Computed values

Ti4Ru5Ge (#123) was studied in HISS (remark: doubtful), where its density of states within about 0.2 eV of the Fermi level equals 0.106 states/eV per atom.

CeCu2Si2 (#139) was studied in MS-PBEl, where its density of states within about 0.2 eV of the Fermi level equals 1.066 states/eV per atom.

Ni3Sb2As2(010) surface (#14) (thickness t = 15.9 Å) was studied in DFT-LDA, where its density of states within about 0.2 eV of the Fermi level equals 0.565 states/eV per atom.

BaPtGa2 (#166) was studied in hybrid DFT (HSE06), where its density of states within about 0.2 eV of the Fermi level equals 0.670 states/eV per atom and its mean Fermi velocity equals 5.144 10⁵ m/s.

CaYAgAl (#216) was studied in hybrid DFT (HSE06), where its density of states within about 0.2 eV of the Fermi level equals 0.430 states/eV per atom and its mean Fermi velocity equals 6.760 10⁵ m/s.

Within DFT (r2SCAN), a (010) film of Ba3IrO6 (roughly 12 angstroms thick, using the ordered phase's crystallographic axes, outermost oxygen atoms replaced by sulfur) is found to have a density of states within about 0.2 eV of the Fermi level of 0.294 states/eV per atom, a spin polarisation near the Fermi level of -99.92 % and a largest spin moment on one atom of 1.229 μB.

Within DFT (PBEsol), a (100) film of Au3SbBi2 (about 14 Å thick ({11-20} on the underlying hexagonal axes), with As for the outermost Bi) is found to have a density of states within about 0.2 eV of the Fermi level of 0.428 states/eV per atom.

Y2Rh2Zn(010) surface (#71) (thickness t = 5.8 Å) was studied in hybrid DFT (HSE06) (remark: doubtful), where its density of states within about 0.2 eV of the Fermi level equals 0.354 states/eV per atom.